DFT results

| formula | space group | case | theory | remark | result |
|---|---|---|---|---|---|
| Si5C7 | Pmm2 | - | MS-PBEl | - | D(E) averaged from about 0.4 eV below to about 0.4 eV above EF 0.107 states/eV per atom |
| Rh4MgSr2As3 | C222 | tin incorporated on the arsenic sublattice (4-fold site), 1 in 9 | r²SCAN+SOC | - | D(E) averaged from about 0.4 eV below to about 0.4 eV above EF 0.457 states/eV per atom |
| Sn3Si4Ge7 | Imm2 | - | PBEsol | - | D(E) averaged from about 0.4 eV below to about 0.4 eV above EF 0.072 states/eV per atom |
| Zn5Pd4Rh | P4/mmm | - | vdW-DF3-opt1 | - | D(E) averaged from about 0.4 eV below to about 0.4 eV above EF 0.284 states/eV per atom |
| WNbTa2S8 | P3m1 | - | MGGAC | - | D(E) averaged from about 0.4 eV below to about 0.4 eV above EF 0.502 states/eV per atom |
| Nb2Pd9Sb | P4/mmm | Cr substituting for Nb, 1 in 4 | r²SCAN | - | D(E) averaged from about 0.4 eV below to about 0.4 eV above EF 0.524 states/eV per atom; spin polarization near the Fermi level 14.63 %; net magnetic moment of the simulation cell (spin only) 4.046 Bohr magnetons; maximum local spin moment 3.750 Bohr magnetons |
| PdTa8 | I4/mmm | - | AM05 | - | D(E) averaged from about 0.4 eV below to about 0.4 eV above EF 0.873 states/eV per atom |
| Pt5Se6Te4 | P-1 | bromine incorporated on the selenium sublattice (site 2 of 3), 1 in 12 | LDA | - | D(E) averaged from about 0.4 eV below to about 0.4 eV above EF 0.398 states/eV per atom |
| SnRuLa | C2/m | neutral vacant lanthanum site, 36-atom cell | HSE06 | - | D(E) averaged from about 0.4 eV below to about 0.4 eV above EF 0.429 states/eV per atom |
| La8RuIrPt2 | P2/m | neutral Ru interstitial, 24-atom cell | PBEsol | - | D(E) averaged from about 0.4 eV below to about 0.4 eV above EF 0.889 states/eV per atom |
| Zn5Ag2Ir | C2/m | neutral nitrogen in an interstitial position, 32-atom cell | vdW-DF-cx | - | D(E) averaged from about 0.4 eV below to about 0.4 eV above EF 0.274 states/eV per atom |
| RhCoNb6 | Pm-3 | - | LDA | - | D(E) averaged from about 0.4 eV below to about 0.4 eV above EF 0.975 states/eV per atom; mixing enthalpy with respect to Pm-3n Nb3Rh and Pm-3n Nb3Co 4.678 meV atom⁻¹ |
| ZrHf2Mg2 | I4/mmm | neutral vacant zirconium site, 25-atom cell | r²SCAN | - | D(E) averaged from about 0.4 eV below to about 0.4 eV above EF 0.796 states/eV per atom |
| SnZn4Au3Ca2 | C222 | nickel incorporated on the gold sublattice (8-fold site), 1 in 9 | HSE06 | - | D(E) averaged from about 0.4 eV below to about 0.4 eV above EF 0.328 states/eV per atom |
| Ga6PdRu5 | C2/m | zinc incorporated on the gallium sublattice (next to 6 Ga, 1 Pd and 7 Ru), 1 in 12 | HSE06 | - | D(E) averaged from about 0.4 eV below to about 0.4 eV above EF 0.382 states/eV per atom |
| AgCo4Ta | F-43m | neutral oxygen in an interstitial position, 24-atom cell | PBEsol | - | D(E) averaged from about 0.4 eV below to about 0.4 eV above EF 1.208 states/eV per atom; spin polarization near the Fermi level -34.51 %; net magnetic moment of the simulation cell (spin only) 8.271 Bohr magnetons; maximum local spin moment 0.833 Bohr magnetons |
| Ca6Pt5Au | Immm | - | r²SCAN+SOC | - | D(E) averaged from about 0.4 eV below to about 0.4 eV above EF 0.243 states/eV per atom |
| In2TaTi3C2 | P3m1 | zirconium incorporated on the tantalum sublattice, 1 in 4 | r²SCAN+SOC | - | D(E) averaged from about 0.4 eV below to about 0.4 eV above EF 0.360 states/eV per atom |
| NiAu4Cu2 | I4/mmm | neutral Ni vacancy, 28-atom cell | PBEsol | doubtful: the average over energy may be far from the value at the Fermi level itself, and can even change the other way | D(E) averaged from about 0.4 eV below to about 0.4 eV above EF 0.430 states/eV per atom |
| Mo9WGe6 | C2 | - | WC | - | D(E) averaged from about 0.4 eV below to about 0.4 eV above EF 0.690 states/eV per atom |
| W3MoSi8 | Cmmm | neutral O interstitial, 24-atom cell | PBEsol | - | D(E) averaged from about 0.4 eV below to about 0.4 eV above EF 0.168 states/eV per atom |
| InHf4MgC2 | P-6m2 | mercury incorporated on the indium sublattice, 1 in 4 | vdW-DF3-opt2 | - | D(E) averaged from about 0.4 eV below to about 0.4 eV above EF 0.526 states/eV per atom |
| hexagonal close-packed Ti | - | substitutional cobalt atom, 1 in 36 | r²SCAN+rVV10 | - | D(E) averaged from about 0.4 eV below to about 0.4 eV above EF 1.182 states/eV per atom |
| In5CoLa | P4/mmm | - | AM05 | - | D(E) averaged from about 0.4 eV below to about 0.4 eV above EF 0.490 states/eV per atom |
| YLaPS | R3m | - | PBEsol | - | D(E) averaged from about 0.4 eV below to about 0.4 eV above EF 0.321 states/eV per atom |
| TaPtTe5 | P21/m | neutral Ta interstitial, 28-atom cell | HSE06+D3(BJ) | - | D(E) averaged from about 0.4 eV below to about 0.4 eV above EF 0.246 states/eV per atom |
| GaAuCa2 | P4/mmm | neutral vacant calcium site, 32-atom cell | HSE06 | - | D(E) averaged from about 0.4 eV below to about 0.4 eV above EF 0.458 states/eV per atom |
| Chevrel-phase Mo6LaSe8 | - | bromine incorporated on the selenium sublattice (4-fold site), 1 in 16 | HSE06 | - | D(E) averaged from about 0.4 eV below to about 0.4 eV above EF 0.218 states/eV per atom |
| NiPtPd4Ge3 | P1 | neutral platinum on the germanium site (site 3 of 3), 27-atom cell | PBEsol | - | D(E) averaged from about 0.4 eV below to about 0.4 eV above EF 0.474 states/eV per atom |
| Cu4PtSr | P-6m2 | palladium incorporated on the copper sublattice (6-fold site), 1 in 24 | PBEsol | - | D(E) averaged from about 0.4 eV below to about 0.4 eV above EF 0.297 states/eV per atom |
| Y5As3 | P6_3/mcm | scandium incorporated on the yttrium sublattice (15-fold site), 1 in 20 | PBEsol | - | D(E) averaged from about 0.4 eV below to about 0.4 eV above EF 0.714 states/eV per atom |
| NiPdSr2As4 | Pm | - | PBEsol | doubtful: the average over energy may be far from the value at the Fermi level itself, and can even change the other way | D(E) averaged from about 0.4 eV below to about 0.4 eV above EF 0.395 states/eV per atom |